Simulation summary

When the recoil ejection of H from the surface of amorphous SiO2 with free surface OH in reconstructed form, with HCl added at 2.8 per nm² (kick along the outward normal to the H atom and not to its ligands, which has 1 H-Cl bond to the surface or its ligands and lies 0.90 Å below the highest atom, 1.45 nm² cell at 0 K, one trajectory after a recoil of 4.935 eV, the departing fragment being the kicked atoms with any ligands that hung on them, less any that have broken away) is calculated with r2SCAN molecular dynamics (remark: a learned potential made the glass), the highest inward force on the departing fragment is 1.32 eV/Å and the elevation gain of the outgoing fragment where the pull-back force peaks is 0.04 Å. When the recoil ejection of GeH from the surface of Si0.5Ge0.5(100) with OH on each dimer's Si and H on its Ge, alternating sides along the row (kick along the outward normal to the group GeH as a whole, which has 3 Ge-Si bonds to the surface and whose Ge lies 2.14 Å below the highest atom, 1.22 nm² cell at 0 K, one trajectory after a recoil of 8.597 eV, the departing fragment being the kicked atoms with any ligands that hung on them, less any that have broken away) is calculated with r2SCAN molecular dynamics, the highest inward force on the departing fragment is 4.36 eV/Å and the elevation gain of the outgoing fragment where the pull-back force peaks is 1.10 Å. When the recoil ejection of Mo from the surface of Cl-substituted monolayer MoS2 (2.9 Cl per nm² on S sites) (kick along the outward normal to the Mo atom, which has 4 Mo-S and 2 Mo-Cl bonds to the surface and lies 1.90 Å below the highest atom, 1.40 nm² cell at 0 K, one trajectory after a recoil of 12.14 eV, the departing fragment being the kicked atoms with any ligands that hung on them, less any that have broken away) is calculated with r2SCAN molecular dynamics, the highest inward force on the departing fragment is 10.66 eV/Å and the elevation gain of the outgoing fragment where the pull-back force peaks is 0.68 Å. When the recoil ejection of TiO3 from the surface of initially bare TiN(100) slab with O in place of N at 8.4 per nm² (kick along the outward normal to the group TiO3 as a whole with ligands that it shared with its neighbours, which has 2 Ti-N and 12 O-Ti bonds to the surface and whose Ti lies 0.36 Å below the highest atom, 0.71 nm² cell at 0 K, one trajectory after a recoil of 23.21 eV, the departing fragment being the kicked atoms with any ligands that hung on them, less any that have broken away) is calculated with r2SCAN molecular dynamics, the highest inward force on the departing fragment is 7.97 eV/Å and the elevation gain of the outgoing fragment where the pull-back force peaks is 1.76 Å.